{"formula": "zincblende aluminium phosphide", "case": "interstitial H (H_i), charge +1, no free-carrier scattering", "xc": "PBEsol (partly with r2SCAN force constants) + T-matrix and Boltzmann transport", "remark": "the same calculation in r2SCAN missed its lab check on dopants that give free carriers; the defect's scattering is probably a little low; rough, as an atom is too loosely held to be harmonic; rough, as it relaxed to another structure than r2SCAN's; that move may be an artifact of one k-point", "κL at 300 K with 1 × 10¹⁷ defects/cm³ [W/m-K]": 82.3, "κ_lat(300 K) at a defect concentration of 1×10¹⁸ cm⁻³ [W/m-K]": 79.2, "lattice thermal conductivity κl (300 K, 1e19 defects/cm³) [W/m-K]": 64.5, "lattice thermal conductivity at 300 K for a defect concentration of 1 × 10²⁰ cm⁻³ [W/m-K]": 35.2, "κph (T = 300 K, n_def = 1 × 10²¹ cm⁻³) [W/m-K]": 11.8}
{"formula": "gas-phase dissociative ionization e⁻ + SnCl2(NHMe2) → SnCl2 + HNMe2⁺ + 2 e⁻", "xc": "B2GP-PLYP-D3(BJ)//ωB97X-D3(BJ)", "remark": "not checked against measurements", "Eth (thermochemical, 0 K) [eV]": 9.38}
{"formula": "the gas-phase reaction BiH → Bi + H", "xc": "PBE0-D3(BJ)", "remark": "not checked against measurements; spin-orbit coupling is treated only roughly", "bond dissociation enthalpy at 298 K [kJ mol⁻¹]": 206.9, "ΔS of reaction at T = 298 K and p = 1 bar [J/(mol K)]": 87}
{"formula": "the reaction MoO2(C2H5)F* → MoO2F* + C2H5* on Mo(110)", "xc": "harmonic transition-state theory on optB88-vdW//rev-vdW-DF2", "remark": "the same calculation in rev-vdW-DF2 missed its lab check on barriers", "log10 of the rate constant of the forward reaction in s⁻¹ at 200 °C": 8.8, "log10 of the rate constant of the forward reaction in s⁻¹ at 300 °C": 9.5, "log10 of the rate constant of the forward reaction in s⁻¹ at 400 °C": 10.0, "log10 of the reverse rate constant in s⁻¹ at 300 °C, per site at unit coverages": 5.5}
{"formula": "bare W(110)", "case": "ordered monolayer of the thiol C7H8S (R-SH → RS* + ½ H2, R = benzyl)", "xc": "optB88-vdW on rev-vdW-DF2 geometries", "remark": "not checked against measurements; a small difference, which magnifies errors", "energy change per molecule added on taking the packing density from 3.54 to 4.04 per nm² (negative if energy is released) [eV]": -2.5, "energy change per molecule added on taking the packing density from 4.04 to 4.72 per nm² (negative if energy is released) [eV]": -2.8}
{"formula": "SiO2/strained-Si0.75Ge0.25(001) (in-plane lattice constant of Si)", "case": "O atom (bonded to 2 Si at 1.62 Å with an angle of 148°; 2.4 Å from the defect's centre; 5.5 Å into the amorphous SiO2 from the interface) at an O vacancy (charge 0; 4.5 Å into the amorphous SiO2 from the interface) in a stack", "xc": "HSE06 hybrid DFT", "remark": "one small model of the interface; the alloy is an ordered stand-in", "IAO partial charge on O in the ground state [e]": -0.92}
{"formula": "clean NiSi(010) (Pnma setting, b the shortest axis)", "case": "Cl atom (bonded to W) of intact adsorbed WOCl4, coverage 0.89 per nm²", "xc": "r2SCAN ΔSCF on r2SCAN+rVV10 geometries", "remark": "not checked against measurements; the thin slab distorts; the surface is metastable, as it has a lower form; at best metastable, as a reacted form is lower", "Cl 2p3/2 BE shift, initial-state part (adsorbate-free surface WF added, reference: Cl bonded to W in gas-phase WOCl4) [eV]": -1.37}
{"formula": "Al7BN8", "sg": "Cm, #8", "case": "H on the N site (H_N), an ordered alloy, on the 2a site with 1 B + 3 Al neighbours at a mean 1.83 Å", "xc": "DD-RSH-CAM", "nearest-neighbour distance dNN of H (neighbour: B), charge -2 [Å]": 1.20, "H off-site displacement, q = -2 [Å]": 0.78}